With r2SCAN, we obtain for FeNi₄ (Immm) an elastic constant C11 of 381 GPa, an elastic constant C12 of 171 GPa, an elastic constant C13 of 84.8 GPa, an elastic constant C22 of 301 GPa, an elastic constant C23 of 172 GPa and an elastic constant C33 of 368 GPa.
Calculations on AgInMnTe₃ (Cm) with r2SCAN+rVV10 yield an elastic constant C46 of -4.0 GPa.
Calculations on CHf₂Te (R3m) with r2SCAN yield an elastic constant C11 of 283 GPa, an elastic constant C12 of 70.4 GPa, an elastic constant C13 of 86.3 GPa, an elastic constant C33 of 304 GPa, an elastic constant C44 of 114 GPa and an elastic constant C14 of -4.5 GPa.
With r2SCAN, we obtain for Ir₈Mg (I4/mmm) an elastic constant C11 of 552 GPa, an elastic constant C12 of 159 GPa, an elastic constant C13 of 202 GPa, an elastic constant C33 of 534 GPa, an elastic constant C44 of 208 GPa and an elastic constant C66 of 144 GPa.
With r2SCAN+rVV10, we obtain for C7H10F6O3 (P21) an elastic constant C44 of 4.9 GPa, an elastic constant C55 of 4.4 GPa, an elastic constant C66 of 6.7 GPa, an elastic constant C15 of 0.6 GPa, an elastic constant C25 of 2.4 GPa and an elastic constant C35 of 0.6 GPa.
With r2SCAN, we obtain for Ag₄SbSn (P4/mmm) (remark: elastically unstable) an elastic constant C11 of 65.4 GPa, an elastic constant C12 of 87.6 GPa, an elastic constant C13 of 64.0 GPa, an elastic constant C33 of 157 GPa, an elastic constant C44 of 22.1 GPa and an elastic constant C66 of 6.4 GPa.
Calculations on double perovskite Gd₂IrMgO₆ with r2SCAN yield an elastic constant C11 of 249 GPa, an elastic constant C12 of 167 GPa, an elastic constant C13 of 111 GPa, an elastic constant C22 of 281 GPa, an elastic constant C23 of 127 GPa and an elastic constant C33 of 285 GPa.
With r2SCAN+U, we obtain for MnOF2 (P21/c) an elastic constant C44 of 40.1 GPa, an elastic constant C55 of 14.6 GPa, an elastic constant C66 of 20.0 GPa, an elastic constant C15 of 7.3 GPa, an elastic constant C25 of 1.4 GPa and an elastic constant C35 of 0.4 GPa.
With r2SCAN+rVV10, we obtain for C18H30CoN8O10 (P-1) an elastic constant C44 of 6.6 GPa, an elastic constant C55 of 13.6 GPa, an elastic constant C66 of 7.5 GPa, an elastic constant C14 of -2.6 GPa, an elastic constant C15 of -14.1 GPa and an elastic constant C16 of 0.9 GPa.
Calculations on ErKS₂ (R3̄m) with r2SCAN+rVV10 yield an elastic constant C11 of 107 GPa, an elastic constant C12 of 27.5 GPa, an elastic constant C13 of 28.4 GPa, an elastic constant C33 of 84.8 GPa, an elastic constant C44 of 33.3 GPa and an elastic constant C14 of 11.8 GPa.
Calculations on Ca₂GeNSr (P4/mmm) with r2SCAN yield an elastic constant C11 of 104 GPa, an elastic constant C12 of 47.0 GPa, an elastic constant C13 of 22.1 GPa, an elastic constant C33 of 103 GPa, an elastic constant C44 of 36.9 GPa and an elastic constant C66 of 47.9 GPa.
Calculations on ferroelectric H₂KO₄P with r2SCAN yield an elastic constant C11 of 41.9 GPa, an elastic constant C12 of 28.8 GPa, an elastic constant C13 of 14.7 GPa, an elastic constant C22 of 42.8 GPa, an elastic constant C23 of 14.7 GPa and an elastic constant C33 of 58.0 GPa.
Calculations on NpSe2Cl2 (C2/m) with r2SCAN+rVV10 yield an elastic constant C11 of 39.0 GPa, an elastic constant C12 of 19.9 GPa, an elastic constant C13 of 8.3 GPa, an elastic constant C22 of 46.9 GPa, an elastic constant C23 of 11.8 GPa and an elastic constant C33 of 25.5 GPa.
With r2SCAN, we obtain for BLaO₅Si (P3₁) an elastic constant C11 of 222 GPa, an elastic constant C12 of 76.4 GPa, an elastic constant C13 of 123 GPa, an elastic constant C33 of 274 GPa, an elastic constant C44 of 70.2 GPa and an elastic constant C14 of -3.8 GPa.
With r2SCAN+rVV10, we obtain for PS₃Te (P2₁/c) an elastic constant C11 of 19.7 GPa, an elastic constant C12 of 5.0 GPa, an elastic constant C13 of 9.6 GPa, an elastic constant C22 of 22.7 GPa, an elastic constant C23 of 15.4 GPa and an elastic constant C33 of 30.9 GPa.
With r2SCAN, we obtain for MgPt3O6 (Cmmm) an elastic constant C44 of 31.3 GPa, an elastic constant C55 of 71.2 GPa and an elastic constant C66 of 122 GPa.